First-principles data

## amorphous phase of AlN, reaction Al-N + NH3 → Al-NH2 + H-N of one molecule with one Al-N bond, at one 2.06 Å bond picked for a low transition state, with the attacked Al bonded to 5 N, and the leaving N to 4 Al at angles of 99°, 116° and 137° to the bond
rev-vdW-DF2 on r2SCAN+rVV10 geometries results
remark: barely checked against measurements; a learned potential made the glass; other bonds change too; probably about 0.2 eV too low, to judge by coupled cluster on molecules; the search is unsure in glasses with a metal
energy of the activated complex relative to the free gas and the bare glass: 0.85 eV